First-principles data

A surface Ir atom (bonded to O and 9 Ir, and to Si of the adsorbate; 1.1 Å below the adsorbate-free surface's top heavy atom; one of 2 alike) beside reacted trisilylamine (split into H4NSi3 (on Ir and O) and 5 × H (on Ir)) on 0.25 ML O(fcc)/Ir(111)-(2×2) (at a coverage of 0.98/nm²) was studied in r2SCAN on r2SCAN+rVV10 geometries (remark: other products may be lower), where its Bader charge of Ir (ground state) equals -0.18 e and its Bader charge of Ir (with the core hole, counting its charge) equals -0.30 e.